With DFT-r2SCAN, we obtain for La$_3$Ni$_3$Si$_7$(011) (Amm2, #38) (spin polarization neglected) a surface energy of 1.37 J/m².
Calculations on Mn$_{Ga}$ in As$_3$Ga$_2$In (Cc, #9) with r²SCAN+rVV10, against HSE06's band edges yield a defect's acceptor level, above the valence-band top of 0.20 eV and a defect's deepest level, from the nearer band edge of 0.20 eV.